DFT results

Compound; Symmetry; Case; Theory; Remark; Result; measured
nickel carbodiimide; Cmcm; neutral missing Ni atom (v_Ni), supercell size: 32 atoms, reference: pure elements; HSE06; doubtful: it includes the strain energy of another functional's geometry; defect formation enthalpy ΔHf 4.44 eV; -
HfZrV₄; F4̄3m; neutral antisite Hf on the vanadium sublattice (Hf_V), supercell size: 24 atoms, reference: pure elements; r2SCAN; -; defect formation enthalpy ΔHf 0.58 eV; -
AgGaP₂SeS₅; P1; -; r²SCAN+D3(BJ); -; formation enthalpy -0.43 eV/atom; -
GaAl₃P₄; Amm2; neutral missing P atom (v_P) (next to 4 Al), supercell size: 32 atoms, reference: pure elements; LDA; doubtful: it includes the strain energy of another functional's geometry; defect formation enthalpy ΔHf 4.29 eV; -
ZrCu9Zn2; C2/m; neutral Cu vacancy (site 2 of 3), 36-atom cell, from the pure elements; HSE06; doubtful: it includes the strain energy of another functional's geometry; defect formation enthalpy ΔHf 0.83 eV; -
ZnWO4; P21/c; -; r²SCAN+rVV10; -; formation enthalpy -2.08 eV/atom; ZnWO4 (monoclinic, P2/c): formation enthalpy = -1230.9 kJ/mol (298 K)
K₂PbSSe(010) surface; P2₁/m; 6.5 Å thin film; MVS; -; electron affinity 1.08 eV; -
FeCo₇; Fm3̄m; -; PBEsol; -; "DOS within ~0.4 eV of EF 1.131 states/eV per atom; spin polarization near EF -48.58 %; largest atomic spin magnetic moment 2.531 μ_B"; -
Mg₂LaSnGe(100) surface; I4mm; 6.6 Å thin film; HSE06; doubtful; DOS within ~0.2 eV of EF 0.651 states/eV per atom; -
AuIn₂Sn₂Sb(112̄0) surface; R3̄m; 8.1 Å thin film; r²SCAN+SOC; doubtful: it includes the strain energy of another functional's geometry; surface energy γ 0.37 J/m^2; -
Hf₂FePtSb₂(110) surface; I4̄2d; 6.6 Å thin film; PET-OMat-S (machine-learned potential); -; surface energy γ 1.43 J/m^2; -
Ga₃AlB₄N₈; Pm; -; PBEsol+D3(BJ); -; "calculated widest gap in the density of states around EF 0.443 eV; calculated E_gap (HOMO-LUMO) 0.443 eV"; -
MgRh₂Si(001) surface; Cmcm; 10.5 Å thin film; HISS; -; DOS within ~0.2 eV of EF 0.306 states/eV per atom; -
D022 niobium trialuminide; -; neutral antisite Al on the Nb sublattice (Al_Nb), 36-atom supercell; HSE06; -; DOS within ~0.4 eV of EF 0.185 states/eV per atom; -
FeB4O7; Cmcm; Mn substituting for Fe, 1 in 4; PBEsol; -; "DOS within ~0.4 eV of EF 0.190 states/eV per atom; spin polarization near EF -99.76 %; net μ_spin per cell 17 μ_B; largest atomic spin magnetic moment 4.228 μ_B"; -
Y₃PdZn₂; P4/mmm; neutral missing Pd atom (v_Pd), 24-atom supercell; PBEsol; -; DOS within ~0.4 eV of EF 0.795 states/eV per atom; -
Sr2Au2Sb; Immm; (010) surface, 9.9 Å film; PET-OMat-S (machine-learned potential); -; surface energy γ 0.35 J/m^2; -
Sc₄RhInGa₂(112̄0) surface; R3̄m; 11.8 Å thin film; r²SCAN+rVV10+SOC; -; calculated band-gap energy 0.00 eV; -
ScCuSe₂(112̄0) surface; P3m1; 15.5 Å thin film; PBEsol; -; surface energy γ 0.59 J/m^2; -
MnCu2In; Fm-3m; (110) surface, 6.5 Å film; PET-OMat-S (machine-learned potential); -; surface energy γ 1.09 J/m^2; -
RbBi₂; Fd3̄m; Pb replacing Bi (Pb_Bi), substituted fraction x = 1/16; r2SCAN; doubtful: the k-mesh, or the interpolation on it, may be too coarse; DOS within ~0.4 eV of EF 0.295 states/eV per atom; -
Sr₂Pd₄Zn₃Al; P4̄m2; In replacing Al (In_Al), substituted fraction x = 1/4; r²SCAN+SOC; doubtful: it includes the strain energy of another functional's geometry; substitution energy E_sub 0.22 eV; -
Y3Sc2InN6; P4mm; neutral Y vacancy (site 2 of 3), 48-atom cell; r²SCAN+D3(BJ); doubtful: the moment doesn't fit the electron count, so bands are partly filled on this k-mesh; "net μ_spin per cell 2.482 μ_B; largest atomic spin magnetic moment 0.401 μ_B"; -
TaNb₅AsP₅; P1; Se replacing As (Se_As), substituted fraction x = 1/4; PET-OMAD-S (machine-learned potential); -; substitution energy E_sub -0.25 eV; -
Mg₅Rh₂Pt; Pbam; Ni replacing Pt (Ni_Pt), substituted fraction x = 1/4; PBEsol; -; substitution energy E_sub 1.55 eV; -
PbCdSn2S4; Pm; -; LAK; doubtful: the k-points may have missed a band edge, or a crossing of bands; "calculated widest gap in the density of states around EF 0.475 eV; calculated E_gap (HOMO-LUMO) 0.475 eV"; -
Cu3Au-type Pt₃Sn; -; Cu replacing Sn (Cu_Sn), substituted fraction x = 1/8; HSE06; -; substitution energy E_sub 1.69 eV; -
V₂Mo₁₃(001) surface; P1̄; 12.7 Å thin film; BLYP; -; WF 2.95 eV; -
V3Mo2Ru; P4/mmm; (110) surface, 8.5 Å film; PBEsol; -; DOS within ~0.2 eV of EF 0.951 states/eV per atom; -
Ti2V4Pd3; Fmm2; -; HSE06; doubtful: it includes the strain energy of another functional's geometry; E_mix (ref. Ti₂Pd and V₂Pd, both I4/mmm) 33.53 meV atom⁻¹; -
CdHgSSe; Cm; -; r2SCAN; -; "calculated widest gap in the density of states around EF 0.268 eV; calculated E_gap (HOMO-LUMO) 0.268 eV"; -
VWGeSi₃(110) surface; P4mm; 11.3 Å thin film; LDA; doubtful: it includes the strain energy of another functional's geometry; surface energy γ 2.40 J/m^2; -